Simulation summary

compound  case  method  remark  A_iso(¹¹⁵In) [MHz]  smallest-magnitude eigenvalue of the In-115 hyperfine matrix [MHz]  principal ¹¹⁵In hyperfine coupling constant of intermediate magnitude [MHz]  ¹¹⁵In hyperfine coupling tensor principal component (largest in magnitude) [MHz]
a-InGaZnO₄ (low density, 5.24 g/cc)  In atom (neighbours O at 2.09, 2.10 and 2.15 Å; H at 1.75 Å; nearest metal Ga at 3.05 Å; 1.75 Å from the defect) at an O vacancy holding one H (charge 0; as H on metal; the missing O was bonded to 2 In and 2 Zn; nearest metals In at 2.1 Å, Zn at 2.4 Å, In at 2.4 Å, Zn at 2.6 Å and Ga at 4.1 Å)  HSE06 on r²SCAN geometries  not checked against measurements; a learned potential made the glass; this method's Ga and In couplings were 30 to 70% too small in two measured radicals; the isotropic part lacks core polarization; this form is never the stable one in HSE06  847  828  829  885
amorphous In-Zn-O with In:Zn = 1:2  In atom (neighbours O at 2.04, 2.12, 2.16, 2.19 and 2.20 Å; nearest metal Zn at 3.03 Å; 3.57 Å from the defect) at an O vacancy holding two H (charge +1; as two H on metals; the missing O was bonded to 2 In and 2 Zn; nearest metals Zn at 1.9 Å, In at 2.1 Å, In at 2.3 Å, Zn at 3.0 Å and Zn at 3.4 Å)  HSE06 on r²SCAN geometries  a learned potential made the glass; this method's Ga and In couplings were 30 to 70% too small in two measured radicals; the isotropic part lacks core polarization; this form is never the stable one in HSE06  -36.9  -36.3  -37.0  -37.3
amorphous indium gallium zinc oxide with an atomic ratio of In:Ga:Zn = 10:1:1  In atom (neighbours O at 1.97, 2.09, 2.10, 2.23 and 2.33 Å; nearest metal In at 3.13 Å; 2.97 Å from the defect) at interstitial H (charge 0; as H on metal; nearest metals Zn at 1.8 Å, In at 2.4 Å, Ga at 2.7 Å, In at 3.0 Å and Ga at 3.1 Å)  HSE06 on r²SCAN geometries  a learned potential made the glass; this method's Ga and In couplings were 30 to 70% too small in two measured radicals; the isotropic part lacks core polarization; this form is never the stable one in HSE06  -26.7  -25.6  -26.3  -28.2
amorphous indium gallium zinc oxide with an atomic ratio of In:Ga:Zn = 5:1:6  In atom (neighbours O at 2.11, 2.12, 2.14 and 2.19 Å; nearest metal Zn at 3.08 Å; 1.71 Å from the defect) with the most spin in its sphere at an O vacancy (charge +1; the missing O was bonded to 4 In; nearest metals In at 1.7 Å, In at 2.2 Å, In at 2.3 Å, In at 2.4 Å and Zn at 3.7 Å)  LAK on r²SCAN geometries  not checked against measurements; a learned potential made the glass; it may ionize in a larger cell; the isotropic part lacks core polarization; this form is never the stable one in HSE06  2442  2386  2395  2546
amorphous indium gallium zinc oxide with an atomic ratio of In:Ga:Zn = 2:1:1  In atom (neighbours O at 2.08, 2.08, 2.18, 2.18 and 2.55 Å; nearest metal Zn at 3.18 Å; 4.01 Å from the defect) at an O vacancy (charge +1; the missing O was bonded to 3 In and 1 Ga; nearest metals In at 1.9 Å, In at 2.0 Å, Ga at 2.4 Å, In at 2.8 Å and Zn at 3.3 Å)  LAK on r²SCAN geometries  not checked against measurements; a learned potential made the glass; it may ionize in a larger cell; the isotropic part lacks core polarization; this form is never the stable one in HSE06  83.0  82.0  82.0  86.0
amorphous indium gallium zinc oxide with an atomic ratio of In:Ga:Zn = 1:1:2  In atom (neighbours O at 2.08, 2.12, 2.12, 2.15 and 2.53 Å; nearest metal Ga at 3.07 Å; 4.18 Å from the defect) at an O vacancy (charge +1; the missing O was bonded to 1 In, 1 Ga and 2 Zn; nearest metals Zn at 1.9 Å, Zn at 1.9 Å, In at 2.2 Å, Ga at 2.9 Å and Ga at 3.6 Å)  LAK on r²SCAN geometries  not checked against measurements; a learned potential made the glass; it may ionize in a larger cell; the isotropic part lacks core polarization; this form is never the stable one in HSE06  75.0  74.0  74.0  76.0
amorphous In-Ga-Zn oxide (In:Ga:Zn = 2:3:1)  In atom (neighbours O at 2.10, 2.12, 2.14, 2.17 and 2.23 Å; nearest metal Ga at 3.15 Å; 2.13 Å from the defect) at an O vacancy (charge +1; the missing O was bonded to 1 In and 2 Ga; nearest metals Ga at 1.7 Å, In at 2.1 Å, Ga at 2.3 Å, Ga at 3.2 Å and Ga at 3.7 Å)  LAK on r²SCAN geometries  not checked against measurements; a learned potential made the glass; the isotropic part lacks core polarization; this form is never the stable one in HSE06  285  261  262  331
amorphous In-Zn-O with In:Zn = 5:1  In atom (neighbours O at 2.09, 2.11, 2.13, 2.13 and 2.16 Å; nearest metal In at 3.28 Å; 4.83 Å from the defect) at an O vacancy (charge +1; the missing O was bonded to 1 In and 2 Zn; nearest metals In at 1.7 Å, Zn at 2.1 Å, Zn at 2.7 Å, In at 3.6 Å and In at 3.6 Å)  HSE06 on r²SCAN geometries  not checked against measurements; a learned potential made the glass; this method's Ga and In couplings were 30 to 70% too small in two measured radicals; the isotropic part lacks core polarization; this form is never the stable one in HSE06  94.0  90.0  90.0  103
amorphous In-Ga-O with In:Ga = 1:2  In atom (neighbours O at 2.05, 2.12, 2.13, 2.13 and 2.32 Å; nearest metal In at 3.35 Å; 3.89 Å from the defect) at an O vacancy holding one H (charge 0; as H on metal; the missing O was bonded to 3 In and 1 Ga; nearest metals Ga at 1.8 Å, In at 2.2 Å, In at 2.4 Å, In at 2.8 Å and Ga at 3.0 Å)  r2SCAN  not checked against measurements; a learned potential made the glass; this method's Ga and In couplings were 30 to 70% too small in two measured radicals; the isotropic part lacks core polarization; this form is never the stable one in HSE06  83.0  80.9  81.1  87.1
amorphous indium gallium zinc oxide with an atomic ratio of In:Ga:Zn = 1:2:1  In atom (neighbours O at 2.03, 2.06, 2.08 and 2.12 Å; nearest metal Zn at 3.11 Å; 2.55 Å from the defect) at an O vacancy (charge +1; the missing O was bonded to 1 In, 1 Ga and 1 Zn; nearest metals Ga at 1.9 Å, Zn at 2.3 Å, In at 2.5 Å, Ga at 3.2 Å and Zn at 3.2 Å)  r2SCAN  not checked against measurements; a learned potential made the glass; this method's Ga and In couplings were 30 to 70% too small in two measured radicals; the isotropic part lacks core polarization; this form is never the stable one in HSE06  269  263  264  279
amorphous In-Zn oxide (In:Zn = 1:1)  In atom (neighbours O at 2.04, 2.07, 2.30 and 2.43 Å; nearest metal Zn at 2.80 Å; 1.98 Å from the defect) with the most spin in its sphere at an O vacancy (charge +1; the missing O was bonded to 1 In and 2 Zn; nearest metals Zn at 1.8 Å, In at 2.0 Å, Zn at 2.3 Å, Zn at 3.4 Å and Zn at 3.5 Å)  HSE06 on r²SCAN geometries  not checked against measurements; a learned potential made the glass; this method's Ga and In couplings were 30 to 70% too small in two measured radicals; the isotropic part lacks core polarization; this form is never the stable one in HSE06  3464  3362  3368  3662
amorphous In-Ga-O with In:Ga = 1:1  In atom (neighbours O at 2.13, 2.14, 2.14, 2.15, 2.21 and 2.42 Å; nearest metal Ga at 2.93 Å; 4.98 Å from the defect) at an O vacancy (charge +1; the missing O was bonded to 1 In and 2 Ga; nearest metals Ga at 1.7 Å, In at 1.9 Å, Ga at 2.5 Å, Ga at 3.3 Å and In at 3.4 Å)  HSE06 on r²SCAN geometries  not checked against measurements; a learned potential made the glass; this method's Ga and In couplings were 30 to 70% too small in two measured radicals; the isotropic part lacks core polarization; this form is never the stable one in HSE06  49.5  47.6  47.8  53.0
amorphous In-Zn-O with In:Zn = 2:1  In atom (neighbours O at 2.08, 2.15, 2.18, 2.20, 2.26 and 2.31 Å; nearest metal Zn at 3.03 Å; 4.94 Å from the defect) at an O vacancy (charge +1; the missing O was bonded to 4 In; nearest metals In at 2.0 Å, In at 2.3 Å, In at 2.4 Å, In at 2.8 Å and Zn at 3.7 Å)  HSE06 on r²SCAN geometries  not checked against measurements; a learned potential made the glass; the structure isn't a minimum in HSE06; it may ionize in a larger cell; this method's Ga and In couplings were 30 to 70% too small in two measured radicals; the isotropic part lacks core polarization; this form is never the stable one in HSE06  64.1  63.4  63.5  65.6
amorphous indium gallium zinc oxide with an atomic ratio of In:Ga:Zn = 3:1:2  In atom (neighbours O at 2.09, 2.17, 2.25 and 2.31 Å; H at 2.09 Å; nearest metal In at 2.94 Å; 1.97 Å from the defect) with the most spin in its sphere at an O vacancy holding one H (charge 0; as H on metal; the missing O was bonded to 3 In and 1 Ga; nearest metals In at 2.0 Å, Ga at 2.1 Å, In at 2.2 Å, In at 2.3 Å and Zn at 3.2 Å)  LAK on r²SCAN geometries  not checked against measurements; a learned potential made the glass; it may ionize in a larger cell; the isotropic part lacks core polarization; this form is never the stable one in HSE06  2300  2233  2235  2432
amorphous In-Ga-O with In:Ga = 2:1  In atom (neighbours O at 2.06, 2.08, 2.14, 2.25 and 2.38 Å; nearest metal In at 3.19 Å; 2.09 Å from the defect) at an O vacancy (charge +1; the missing O was bonded to 4 In; nearest metals In at 2.1 Å, In at 2.1 Å, In at 2.4 Å, In at 2.4 Å and Ga at 3.8 Å)  HSE06 on r²SCAN geometries  not checked against measurements; a learned potential made the glass; it may ionize in a larger cell; this method's Ga and In couplings were 30 to 70% too small in two measured radicals; the isotropic part lacks core polarization  1034  986  990  1127
amorphous In-Ga-Zn oxide (In:Ga:Zn = 1:4:1)  In atom (neighbours O at 2.01, 2.04, 2.16, 2.17 and 2.38 Å; nearest metal Ga at 3.00 Å; 2.17 Å from the defect) at an O vacancy (charge +1; the missing O was bonded to 1 In and 2 Ga; nearest metals Ga at 1.8 Å, Ga at 1.9 Å, In at 2.2 Å, Ga at 3.0 Å and Ga at 3.2 Å)  r2SCAN  not checked against measurements; a learned potential made the glass; this method's Ga and In couplings were 30 to 70% too small in two measured radicals; the isotropic part lacks core polarization; this form is never the stable one in HSE06  153  145  146  170
amorphous In-Ga-Zn oxide (In:Ga:Zn = 1:1:4)  In atom (neighbours O at 2.10, 2.14, 2.15, 2.16 and 2.36 Å; nearest metal In at 3.23 Å; 3.93 Å from the defect) at an O vacancy holding one H (charge 0; as H on metal; the missing O was bonded to 2 In and 2 Zn; nearest metals In at 1.9 Å, In at 2.2 Å, Zn at 2.3 Å, Zn at 2.5 Å and In at 3.5 Å)  HSE06 on r²SCAN geometries  not checked against measurements; a learned potential made the glass; it may ionize in a larger cell; this method's Ga and In couplings were 30 to 70% too small in two measured radicals; the isotropic part lacks core polarization; this form is never the stable one in HSE06  47.4  45.9  46.1  50.3
amorphous In-Ga-Zn oxide (In:Ga:Zn = 3:1:1)  In atom (neighbours O at 2.06, 2.09, 2.11, 2.13 and 2.16 Å; nearest metal In at 3.20 Å; 2.17 Å from the defect) at an O vacancy (charge +1; the missing O was bonded to 2 In, 1 Ga and 1 Zn; nearest metals Ga at 1.6 Å, In at 2.2 Å, In at 2.3 Å, Zn at 2.6 Å and Ga at 3.2 Å)  HSE06 on r²SCAN geometries  not checked against measurements; a learned potential made the glass; the structure isn't a minimum in HSE06; it may ionize in a larger cell; this method's Ga and In couplings were 30 to 70% too small in two measured radicals; the isotropic part lacks core polarization; this form is never the stable one in HSE06  107  101  103  117
amorphous In-Ga-Zn oxide (In:Ga:Zn = 2:1:3)  In atom (neighbours O at 2.05, 2.06, 2.11, 2.23 and 2.63 Å; nearest metal In at 3.30 Å; 7.67 Å from the defect) at an O vacancy holding one H (charge 0; as H on metal; the missing O was bonded to 3 In and 1 Zn; nearest metals In at 2.0 Å, In at 2.1 Å, Zn at 2.4 Å, Zn at 3.2 Å and Zn at 3.2 Å)  LAK on r²SCAN geometries  not checked against measurements; a learned potential made the glass; it may ionize in a larger cell; the isotropic part lacks core polarization; this form is never the stable one in HSE06  70.0  69.0  69.0  72.0
amorphous In-Ga oxide (In:Ga = 1:5)  In atom (neighbours O at 2.09, 2.10, 2.15, 2.23 and 2.47 Å; nearest metal Ga at 3.27 Å; 4.6 Å from the defect) at an O vacancy (charge +1; the missing O was bonded to 4 Ga; nearest metals Ga at 1.9 Å, Ga at 2.1 Å, Ga at 2.4 Å, Ga at 2.4 Å and Ga at 3.2 Å)  LAK on r²SCAN geometries  not checked against measurements; a learned potential made the glass; the isotropic part lacks core polarization; this form is never the stable one in HSE06  83.0  81.0  81.0  88.0
amorphous In-Zn-O with In:Zn = 1:3  In atom (neighbours O at 2.12, 2.12, 2.15 and 2.36 Å; nearest metal Zn at 2.91 Å; 1.93 Å from the defect) with the most spin in its sphere at an O vacancy (charge +1; the missing O was bonded to 1 In and 3 Zn; nearest metals In at 1.9 Å, Zn at 2.0 Å, Zn at 2.1 Å, Zn at 2.3 Å and Zn at 3.4 Å)  LAK on r²SCAN geometries  not checked against measurements; a learned potential made the glass; it may ionize in a larger cell; the isotropic part lacks core polarization; this form is never the stable one in HSE06  3284  3199  3204  3447